compound  system  functional  minimum adsorbate–surface Al–Ru distance [Å]  shortest Al(adsorbate)–Al(surface) bond length [Å]  minimum adsorbate–surface C–Ru distance [Å]  minimum adsorbate–surface O–Al distance [Å]  minimum adsorbate–surface O–Ru distance [Å]  minimum adsorbate–surface N–Ru distance [Å]
Al(N(CH<sub>3</sub>)<sub>2</sub>)2(acac)(ads) on RuAl(110) (Al/Ru termination)  acac: acetylacetonate  rev-vdW-DF2  2.52  2.70  2.19  1.92  2.21  2.30